PdSn2 (space group Fm-3m), +3% uniaxial strain along [001] | LDA | density of states within about 0.2 eV of the Fermi energy: 0.377 states/eV per atom | average electron speed at the Fermi level: 9.550 10⁵ m/s | σ (uniaxial, tension positive): 1.997 GPa
tetragonal AlIr3V2 (space group P4/mmm) | LDA (VWN) | density of states within about 0.2 eV of the Fermi energy: 0.784 states/eV per atom
trigonal VPtTe3S (space group P3m1) | r2SCAN+D3(BJ) | density of states within about 0.2 eV of the Fermi energy: 0.468 states/eV per atom | spin polarization around the Fermi energy: 43.89 % | G_Hill: 22.26 GPa | polycrystalline Young's modulus (Hill): 57.70 GPa | elastic stiffness c11: 109.7 GPa | elastic stiffness c12: 47.72 GPa
CoCuAl2 (space group P4/mmm) | LDA+SOC | density of states within about 0.2 eV of the Fermi energy: 0.548 states/eV per atom | largest atomic spin magnetic moment: 0.001 μB
trigonal GaIn2La3 (space group P-3m1), ε_[11-20] = +1.5%, uniaxial | LDA | density of states within about 0.2 eV of the Fermi energy: 0.679 states/eV per atom
rhombohedral AlGa4N2As3 (space group R3m), (0001)-plane biaxial strain: +0.5% | r²SCAN | density of states within about 0.2 eV of the Fermi energy: 0.091 states/eV per atom | strain energy: 0.517 meV per atom | average in-plane stress (tensile positive): 0.911 GPa
NbWSi (space group Fmmm) | r²SCAN | density of states within about 0.2 eV of the Fermi energy: 0.728 states/eV per atom | direction-averaged Drude plasma frequency: 4.238 eV | direction-averaged ρλ: 11.57 10⁻¹⁶ Ω m²
trigonal TiZrHfTe6 (space group P312) | optB88-vdW | density of states within about 0.2 eV of the Fermi energy: 0.387 states/eV per atom
orthorhombic Pd3Mo (space group Pmm2) | PBEsol | density of states within about 0.2 eV of the Fermi energy: 1.120 states/eV per atom | average electron speed at the Fermi level: 3.010 10⁵ m/s | G_Hill: 73.83 GPa | polycrystalline Young's modulus (Hill): 200.5 GPa | direction-averaged Drude plasma frequency: 4.994 eV | direction-averaged ρλ: 7.073 10⁻¹⁶ Ω m²
TaNbV3 (space group Cm), at 6 GPa | HSE06 | density of states within about 0.2 eV of the Fermi energy: 0.910 states/eV per atom
tetragonal PdTi2ScN (space group I4/mcm) | PBEsol | density of states within about 0.2 eV of the Fermi energy: 0.571 states/eV per atom | G_Hill: 83.60 GPa | polycrystalline Young's modulus (Hill): 216.2 GPa | elastic stiffness c11: 300.8 GPa | elastic stiffness c12: 105.6 GPa | elastic stiffness c13: 122.8 GPa
Cu3Si (space group Cmmm) | r2SCAN+SOC | density of states within about 0.2 eV of the Fermi energy: 0.253 states/eV per atom | average electron speed at the Fermi level: 9.735 10⁵ m/s
tetragonal ZnCoMn2 (space group P4mm), (100)-plane biaxial strain: +0.75% | LDA | density of states within about 0.2 eV of the Fermi energy: 1.353 states/eV per atom | average electron speed at the Fermi level: 1.524 10⁵ m/s | spin polarization around the Fermi energy: -22.57 % | largest atomic spin magnetic moment: 3.610 μB
tetragonal In4TaHf (space group P4/mmm), (001)-plane biaxial strain: +1% | r2SCAN-L | density of states within about 0.2 eV of the Fermi energy: 0.511 states/eV per atom | strain energy: 2.725 meV per atom | average in-plane stress (tensile positive): 1.601 GPa
trigonal Ga2InAsSb2 (space group P3m1), (0001)-plane biaxial strain: -3.6% | PBEsol | density of states within about 0.2 eV of the Fermi energy: 0.131 states/eV per atom | direction-averaged Drude plasma frequency: 1.573 eV | free-carrier plasma energy in the ab plane: 1.668 eV | c-axis Drude plasma frequency: 1.363 eV | direction-averaged ρλ: 96.99 10⁻¹⁶ Ω m² | in-plane ρ_0 × λ (⊥ c): 82.21 10⁻¹⁶ Ω m²
LaCu2Ga3 (space group P6/mmm) | LDA (VWN) | density of states within about 0.2 eV of the Fermi energy: 0.317 states/eV per atom
orthorhombic MoVS4 (space group Amm2), constrained to the WMoS4 lattice | LDA | density of states within about 0.2 eV of the Fermi energy: 0.525 states/eV per atom
La3In2Si (space group P-3m1) | optPBE-vdW | density of states within about 0.2 eV of the Fermi energy: 0.539 states/eV per atom
Zr2WGe2Si4 (space group C222) | r2SCAN+SOC | density of states within about 0.2 eV of the Fermi energy: 0.236 states/eV per atom
AuPd (space group P3m1) | r²SCAN | density of states within about 0.2 eV of the Fermi energy: 0.955 states/eV per atom | average electron speed at the Fermi level: 3.485 10⁵ m/s | direction-averaged Drude plasma frequency: 5.308 eV | free-carrier plasma energy in the ab plane: 5.574 eV | c-axis Drude plasma frequency: 4.731 eV | direction-averaged ρλ: 9.768 10⁻¹⁶ Ω m²
tetragonal Sn2C (space group I-4m2) | HSE06 | density of states within about 0.2 eV of the Fermi energy: 0.262 states/eV per atom
Sc2Fe3Ir (space group R-3m) | WC | density of states within about 0.2 eV of the Fermi energy: 0.959 states/eV per atom | spin polarization around the Fermi energy: -3.96 % | largest atomic spin magnetic moment: 1.747 μB
MgTi2Cu3 (space group P4/mmm), on the lattice of MgTi2Pd3 | HSE06 | density of states within about 0.2 eV of the Fermi energy: 0.551 states/eV per atom | spin polarization around the Fermi energy: 15.68 % | largest atomic spin magnetic moment: 1.068 μB
hexagonal Ti2Se (space group P6_3/mmc), constrained to the Ti2S lattice | LDA | density of states within about 0.2 eV of the Fermi energy: 0.523 states/eV per atom
tetragonal ZrTiGe (space group P4/nmm), constrained to the TiVGe lattice | PBEsol (remark: doubtful: the average over energy may be far from the value at the Fermi level itself, and can even change the other way) | density of states within about 0.2 eV of the Fermi energy: 0.542 states/eV per atom
monoclinic SnCu5 (space group C2/m) | r²SCAN | density of states within about 0.2 eV of the Fermi energy: 0.257 states/eV per atom
trigonal ZnNaRbF6 (space group P312), constrained to the RbNaHgF6 lattice | WC (remark: doubtful: a missing or small moment may come from starting with too little spin, or none) | density of states within about 0.2 eV of the Fermi energy: 1.674 states/eV per atom
tetragonal Ga2In2Ba (space group I4/mmm), (110) biaxial strain, ε_∥ = +3.6%, ε_⊥ = 0 | PBEsol | density of states within about 0.2 eV of the Fermi energy: 0.306 states/eV per atom | strain energy: 20.77 meV per atom | average in-plane stress (tensile positive): 3.305 GPa
tetragonal Ga3Ru2 (space group I4/mmm) | r2SCAN+SOC (remark: doubtful) | density of states within about 0.2 eV of the Fermi energy: 0.341 states/eV per atom
Mg2ScCu (space group F-43m), on the lattice of Mg2ScPd | vdW-DF3-opt1 | density of states within about 0.2 eV of the Fermi energy: 0.625 states/eV per atom | average electron speed at the Fermi level: 3.829 10⁵ m/s
ZrNbRu2 (space group P4/mmm) | r²SCAN | density of states within about 0.2 eV of the Fermi energy: 0.868 states/eV per atom | average electron speed at the Fermi level: 3.055 10⁵ m/s
tetragonal NbTiPb2O6 (space group P4/mmm) | LDA+SOC | density of states within about 0.2 eV of the Fermi energy: 0.286 states/eV per atom